(101) surface of α-cristobalite SiO2 with 4.9 Q³ silanols/nm², loss peak (mostly the O-H stretch of OH bonded to Hf; the higher in wavenumber of 2 such) in the infrared difference spectrum (after less before, reacting groups only, field normal to the surface, 20 cm-1 line width) of the step Hf-O-H* + ZrCl4 → Hf-O-ZrCl3* + HCl (earlier: HfCl4 binds at O-H and loses Cl as HCl, then H2O replaces the grafted group's Cl with OH, releasing HCl (three times)), cell area 1.6 nm²
functional: r2SCAN+rVV10
remark: not checked against measurements; the product may have lower forms
IR intensity loss per cell (equivalent single line of the same peak height): 100 km/mol